compound  symmetry  functional  plasma frequency [eV]  rms Fermi velocity [×10⁵ m/s]  resistivity times mean free path [×10⁻¹⁶ Ω m²]  lowest plasma frequency [eV]  highest plasma frequency [eV]  resistivity times mean free path along best axis [×10⁻¹⁶ Ω m²]
Au$_6$InZr$_2$  No. 12  r²SCAN  3.62  5.70  22.7  3.24  4.10  17.5
AgBa$_2$O$_6$Tl$_2$  No. 12  r²SCAN  2.49  5.35  56.7  0.23  3.05  38.2